1. anatase TiO2, biaxial ε_∥ = -0.8%, (001) plane: GGA-PBEsol strain energy E_s 1.324 meV atom⁻¹, half-trace of the in-plane stress tensor (compression negative) -2.205 GPa
2. ilmenite-type MgGeO3 in R-3, -3% uniaxial strain along [0001]: r2SCAN+D3(BJ) strain energy E_s 7.980 meV atom⁻¹, longitudinal stress in uniaxial tension (+) or compression (−) -8.877 GPa